Computed values

MgFePt2 (P4/mmm), +1% biaxial strain in the (001) plane
functional: SevenNet-l3i5 (machine-learned potential)
remark: doubtful: it relaxed to a cell whose proportions differ from the given one's by over 8%
V/N: 14 Å3/atom

Sr2OTe (P4/nmm)
functional: HSE06
calculated minimum vertical band gap: 2.844 eV

Cu2HgSiSe2Te2 (Fmm2)
functional: mBEEF
calculated minimum vertical band gap: 0.326 eV

Sn2Ge2STe3 (R3m)
functional: PBE0
calculated minimum vertical band gap: 1.360 eV

CuCdSn2Sb4 (I-4)
functional: PET-OMat-S (machine-learned potential)
remark: without LO-TO splitting
ω_max(Γ): 177 cm⁻¹

beta-rubidium silanide
functional: PBEsol
total (electronic + ionic) dielectric constant: 7

MgNi5 (Cmmm)
functional: LDA
D(E) averaged from about 0.2 eV below to about 0.2 eV above EF: 1.399 states/eV per atom
DOS spin polarization near EF: -61.45 %
largest local magnetic moment (spin contribution): 0.414 μ_B

HgZnSeTe (P3m1)
functional: PBEsol0+SOC
remark: doubtful: the cell isn't fully relaxed
V/N: 28 Å3/atom

Sr4SnSe5 (R-3m)
functional: PBEsol0
remark: without LO-TO splitting
ω_max(Γ): 200 cm⁻¹

ZrScAg8 (P4/m)
functional: OFR2
heat of formation: -0.1 eV/atom

CuGe2P3 (Imm2)
functional: vdW-DF2
D(E) averaged from about 0.2 eV below to about 0.2 eV above EF: 0.111 states/eV per atom

MgGa2S2Te2 (C2)
functional: r2SCAN
lowest zone-center optical phonon frequency (negative if imaginary): 65.43 cm⁻¹
⟨ε∞⟩: 6.277
mean long-wavelength refractive index: 2.505

Sr2Sc2O2S3 (C2/m)
functional: PBEsol
average electron effective mass: 0.72 m_e

SnPbGe3Si3 (Pm), -1.6% (001) biaxial strain
functional: PBEsol
unit-cell edge length a: 7.054 Å
b-axis lattice constant: 4.069 Å
unit-cell edge length c: 7.209 Å
density ρ: 5.348 g/cm3
⟨dNN⟩: 2.465 Å
minimum first-shell distance around Ge: 2.406 Å

LaTiTaO6 (P-31c)
functional: r2SCAN
unit-cell edge length a: 5.216 Å
unit-cell edge length c: 10.33 Å
density ρ: 6.325 g/cm3
⟨dNN⟩: 2.019 Å
minimum first-shell distance around O: 1.961 Å
maximum first-shell O–neighbour separation r_max: 1.983 Å

PtSe2Br6 (P-1)
functional: rev-vdW-DF2
V/N: 31 Å3/atom

TaNbMoNi (F-43m)
functional: HSE06
calculated VBM–CBM gap: 0.0 eV

Rh3AgGa2 (P2/m)
functional: SevenNet-l3i5 (machine-learned potential)
V/N: 15 Å3/atom

Ir6SiGe (I-42m), +2.25% uniaxial strain along [001], other dimensions held
functional: r2SCAN+SOC
calculated VBM–CBM gap: 0.0 eV

AgAlS2 (silver aluminum sulfide) (P-4m2)
functional: PBEsol
heat of formation: -0.7 eV/atom

GaPSe4 (P-42c), pressurized to 0.5 GPa
functional: HSEsol+SOC
calculated VBM–CBM gap: 2.3 eV

YZrPd2 (Amm2)
functional: BEEF-vdW
D(E) averaged from about 0.2 eV below to about 0.2 eV above EF: 0.748 states/eV per atom
Fermi velocity averaged over the Fermi surface: 3.323 10⁵ m/s

Ti6Nb2MoNi3 (Cmmm)
functional: LDA
remark: doubtful: it includes the strain energy of another functional's geometry
Ti2NbNi–Ti2MoNi mixing energy (P4/mmm endmembers as reference): 5.875 meV/atom

Au4Zn (I4/mmm)
functional: PBEsol
c-axis resistivity–mean free path product: 9.713 10⁻¹⁶ Ω m²

AlTlP2 (I-42d)
functional: r2SCAN
V/N: 24 Å3/atom

MgZnSSe (R3m), +1.5% biaxial strain in the (10-10) plane
functional: HSEsol
calculated minimum vertical band gap: 2.446 eV

Mg2CdZnO4 (P4mm), biaxially strained by -4.5% in the (001) plane, cell otherwise fixed
functional: r2SCAN
energy difference ΔE with respect to the unstrained lattice: 60.28 meV/atom
mean biaxial stress (tension positive): -22.27 GPa

BTeF (Amm2)
functional: rVV10
lowest zone-center optical phonon frequency (negative if imaginary): 57.83 cm⁻¹

HfZrO4 (I41/a)
functional: r2SCAN
incompressibility: 197 GPa

InGeGaSe3 (Fmm2)
functional: BEEF-vdW
D(E) averaged from about 0.4 eV below to about 0.4 eV above EF: 0.337 states/eV per atom

Mn3Co4Ge (I4/mmm), biaxially strained by +1.6% in the (100) plane, cell otherwise fixed
functional: r2SCAN
D(E) averaged from about 0.2 eV below to about 0.2 eV above EF: 0.659 states/eV per atom
DOS spin polarization near EF: 67.95 %
largest local magnetic moment (spin contribution): 3.207 μ_B
energy difference ΔE with respect to the unstrained lattice: 8.670 meV/atom
mean biaxial stress (tension positive): 7.084 GPa

La3YO (Pm-3m)
functional: HSE06
V/N: 28 Å3/atom